First-principles data

When Cs2FBr [P4/mbm, no. 127] is calculated with GW (G0W0@PBE), the calculated band gap is 6.56 eV.

We ran HSE06@PBE on ordered CdSe0.5Te0.5 [P3m1, no. 156] and found that its calculated band gap is 0.99 eV.

We ran r2SCAN meta-GGA on ordered Hg0.5Zn0.5S [P3m1, no. 156] (+1% biaxial strain in the (11-20) plane) and found that its calculated band gap is 0.17 eV.

We ran DFT-LDA on La2S3 [Pnma, no. 62] (+0.5% biaxial strain in the (001) plane) and found that its calculated band gap is 0.74 eV. Experimentally, unstrained La2S3 (phase not stated) has a band gap of 2.7 eV.

We ran GW (G0W0@PBE) on SrTe2 [I4/mcm, no. 140] and found that its calculated band gap is 0.90 eV.

When Ta2O5 [Cm, no. 8] is calculated with HSE06@PBE, the calculated band gap is 4.99 eV. In experiments on Ta2O5 (phase not stated), the band gap is 4.2 eV (300 K).

When rock salt RbCl is calculated with GW (G0W0@PBE), the calculated band gap is 7.91 eV. In the lab, RbCl (Fm-3m) shows a band gap of 8.5 eV (NaCl structure).

We ran rev-vdW-DF2 on Al3Zn2Ni5 [P4/mmm, no. 123] (+1% biaxial strain in the (100) plane) and found that its calculated band gap is 0.00 eV.

We ran HSEsol on ordered Sn0.5Ge2.5N4 [Pm, no. 6] and found that its calculated band gap is 3.02 eV.

When ordered Na0.5Li0.5Cl0.5Br0.5 [R3m, no. 160] (at 0.5 GPa) is calculated with HSE06@PBE, the calculated band gap is 5.65 eV.

We ran DFT (PBEsol) on h-BN (+1% biaxial strain in the (0001) plane) and found that its calculated band gap is 3.37 eV. Experimentally, unstrained BN (hexagonal, P63/mmc) has a band gap of 6.4 eV (approximate).

We ran DFT-LDA on ordered Ge0.75Sn0.25S0.5Te0.5 [P4/mmm, no. 123] (at 0.5 GPa) and found that its calculated band gap is 0.00 eV.